{"compound": "β-Si3N4(0001) with 6.0 NH2 and 6.0 NH per nm²", "system": "band of the symmetric N-H stretch of weakly hydrogen-bonded NH2 bonded to Hf and Si (2 modes per cell) at the reacting site after the step N-HfCl3* + N2H4 → N-HfCl2(NHNH2)* + HCl (earlier: HfCl4 binds at N-H and loses Cl as HCl), 1.5 nm² cell", "method": "r²SCAN+rVV10", "remark": "not checked against measurements; the product may have lower forms", "out-of-plane IR intensity per cell [km/mol]": 18}
{"compound": "(101) facet of SiO₂ (α-cristobalite) terminated by NH₂ at an areal density of 4.9 nm⁻²", "system": "band of the rock of NH2 bonded to Si (mixed with the motion of the slab's own bonds; 7 modes per cell) at the reacting site before the step N-H* + HfCl4 → N-HfCl3* + HCl, 1.6 nm² cell", "method": "GGA-PBEsol", "remark": "not checked against measurements; one of several forms of this termination", "out-of-plane IR intensity per cell [km/mol]": 12}
{"compound": "clean Mo(110)", "system": "band of the antisymmetric stretch of H bonded to Mo and Si (mixed with the symmetric stretch of H bonded to Mo and Si; 2 modes per cell) at the reacting site after the step SiH2Cl2 → SiH2Cl* + Cl*, 1.1 nm² cell", "method": "r²SCAN+rVV10", "remark": "not checked against measurements; the product may have lower forms", "out-of-plane IR intensity per cell [km/mol]": 9.5}
{"compound": "H/Si(100)-(2×1) at 1 ML coverage (one H on each dimerized Si)", "system": "band of the symmetric C-H stretch of CH3 bonded to N (2 modes per cell) at the reacting site after the step Si-H* + Mo(NtBu)2(NMe2)2 → Si-Mo(NtBu)2(NMe2)* + HNMe2, 1.2 nm² cell", "method": "rev-vdW-DF2", "remark": "not checked against measurements; the product may have lower forms", "out-of-plane IR intensity per cell [km/mol]": 33}
{"compound": "bare Ru(0001)", "system": "band of the symmetric Ru-N stretch of N bonded to two C and two Ru (mixed with the motion of the slab's own bonds; one mode per cell) at the reacting site before the step SiMe3* → SiMe2* + Me* (earlier: SiMe3(NMe2) dissociates at its bond to NMe2), 1.0 nm² cell", "method": "rev-vdW-DF2", "remark": "not checked against measurements", "out-of-plane IR intensity per cell [km/mol]": 0.7}
{"compound": "amorphous InGaZnO₄ surface model (OH coverage = 6.9 nm⁻²)", "system": "band of the bend of OH bonded to Al and In (the higher in wavenumber of 2 such; one mode per cell) at the reacting site after the step O-AlCl2* + H2O → O-AlCl(OH)* + HCl (earlier: AlCl3 monomer binds at O-H and loses Cl as HCl), 1.2 nm² cell", "method": "r²SCAN+rVV10", "remark": "not checked against measurements; one small patch, and a learned potential made the glass; noisy force constants; the product may have lower forms", "out-of-plane IR intensity per cell [km/mol]": 6.0}
{"compound": "4H-SiC(0001), with one OH on each top Si atom", "system": "band of the O-H stretch of hydrogen-bonded OH bonded to Si (9 modes per cell) at the reacting site before the step O-H* + MoO2Cl2 → O-MoO2Cl* + HCl, 1.0 nm² cell", "method": "GGA-PBEsol", "remark": "not checked against measurements; an idealized termination", "out-of-plane IR intensity per cell [km/mol]": 83}
{"compound": "hydroxylated monoclinic HfO2(-111), with 2.3 terminal OH and 2.3 bridging OH per nm²", "system": "band of the symmetric Hf-O stretch of OH bonded to two Hf (mixed with the antisymmetric Hf-O stretch of O bonded to four Hf; one mode per cell) at the reacting site after the step O-HfCl3* + H2O → O-HfCl2(OH)* + HCl (earlier: HfCl4 binds at O-H and loses Cl as HCl), 1.3 nm² cell", "method": "GGA-PBEsol", "remark": "not checked against measurements; the product may have lower forms; less sure, as it couples to atoms that were held; rough, from few k-points", "sum of the two in-plane components of the infrared intensity per cell [km/mol]": 310}